First-principles data

| Compound | Symmetry | System | Functional | Remark | Result |
|---|---|---|---|---|---|
| Ag4 Ba2 In1 Pb3 | P$\bar{4}$m2, No. 115 | - | DFT-HSE06 | - | calculated bandgap 0.00 eV |
| Mo3 N5 W2 | P$\bar{6}$m2, No. 187 | - | SCAN | - | mean density of states in a window of roughly ±0.2 eV centred on E$_{F}$ 0.579 states/eV per atom |
| C4 Cr1 Hf1 Zr2 | P$\bar{1}$, No. 2 | C2/m order | DFT-PBEsol | - | mean density of states in a window of roughly ±0.4 eV centred on E$_{F}$ 0.382 states/eV per atom; DOS spin polarization near E$_{F}$ 42.94 %; max. atomic spin moment m$_{s}$ 1.477 μ_B |
| C$_{3}$H$_{9}$ISn | P2$_{1}$/m, No. 11 | at 4.5 GPa | r2SCAN+D3(BJ) | - | volumetric mass density 3.404 g/cm^3; average nearest-neighbor distance 1.280 Å; (V − V$_{0}$)/V$_{0}$ -25.13 % |
| Y$_{2}$Zr$_{2}$O$_{7}$ pyrochlore | - | +2.4% uniaxial strain along [001] | DFT-HSE06 | - | volumetric mass density 5.398 g/cm^3; average nearest-neighbor distance 2.134 Å; shortest Y–X distance (X in the first shell) 2.277 Å; longest Y–X distance (X = first-shell neighbor) 2.516 Å; ⟨ε$_{⊥}$⟩ -0.564 % |
| C1 Sn1 Y2 | P6$_{3}$/mmc, No. 194 | - | r2SCAN+SOC | - | mean density of states in a window of roughly ±0.2 eV centred on E$_{F}$ 0.305 states/eV per atom |
| N9 Sb1 | R$\bar{3}$, No. 148 | at 1 GPa | r2SCAN+D3(BJ) | - | median ħω of optical transitions 5.783 eV |
| Li2MgNi3H9 | P-3m1 | -3% biaxial strain in the (0001) plane | DFT-r2SCAN | - | cell volume per atom 6.6 Å³/atom |
| Co3 Fe1 Mn1 Ni3 | Cmmm, No. 65 | - | DFT-r2SCAN | doubtful: it includes the strain energy of another functional's geometry | energy relative to the ordered C2/m structure 1.884 meV/atom |
| LuCu2Si | Cmcm | - | DFT-r2SCAN | - | cell volume per atom 15.5 Å³/atom |
| Pd1 Rh5 | P$\bar{3}$m1, No. 164 | - | PET-OMat-S (machine-learned potential) | - | cell volume per atom 14.2 Å³/atom |
| Sr3TiFe2O9 | P4/mmm | - | PBEsol+SOC | - | magnetic moment per atom 0.45 μB per atom |
| ZnTiPt6 | P4/mmm | - | PET-MAD-S 1.6 (machine-learned potential) | - | second-order elastic constant C$_{44}$ 95.18 GPa; Hill-averaged Poisson ratio 0.313; aggregate compressional wave velocity V$_{P}$ 4.108 km/s; polycrystalline transverse sound velocity 2.142 km/s; Debye temperature derived from elastic moduli 289.7 K |
| Al5 Ru3 Ti1 | Imm2, No. 44 | at 2.5 GPa | DFT-r2SCAN | - | calculated bandgap 0.00 eV |
| Fe1 Ru1 Zn4 | Pmmm, No. 47 | - | SevenNet-0 (machine-learned potential) | - | K$_{0}$ 103 GPa |
| C1 Ge5 Hf1 Si4 Sn1 | R3, No. 146 | - | DFT-PBEsol | - | reflectivity at 589 nm 57.76 %; n at 589 nm 3.657; imaginary part of the refractive index at 589 nm 3.597; n at 193 nm 0.878; imaginary part of the refractive index at 193 nm 2.452 |
| Ti7Ga2O6 | C2/m | - | PBEsol+DMFT | - | largest lasting magnetic moment of any d shell in the paramagnetic regime 0.221 μ_B; largest instantaneous d-shell moment m$_{inst}$ 1.522 μ_B; quasiparticle mass enhancement 1.273 |
| Ca2Pd2InSn3 | Cm | - | PET-OMat-S (machine-learned potential) | without LO-TO splitting | maximum zone-center phonon frequency (no LO-TO splitting) 168 cm^-1 |
| NaBaZnBi | F-43m | - | DFT (LDA) | doubtful | harmonic mean of the directional hole effective masses 0.196 mₑ |
| B4 Co2 Fe1 | Immm, No. 71 | - | DFT-HSE06 | doubtful | E$_{f}$ -0.06 eV per atom |
| Ge4 Rh6 Y1 | P$\bar{6}$m2, No. 187 | - | DFT-PBEsol | - | cell volume per atom 15.2 Å³/atom |
| Cu3AgAl4O8 | R-3m | - | DFT-HSE06 | doubtful | harmonic mean of the directional hole effective masses 1.038 mₑ |
| C$_{4}$H$_{5}$BrClN$_{3}$ | P$\bar{1}$, No. 2 | +4.5% biaxial strain in the (001) plane | PET-OMAD-S+D3(BJ) (machine-learned potential) | - | ΔE vs. the undeformed cell 4.040 meV/atom; ⟨σ$_{∥}$⟩ (tension positive) 1.001 GPa |
| Cl8 F3 H1 La4 | Imm2, No. 44 | - | HSE06+D3 | - | calculated bandgap 5.50 eV |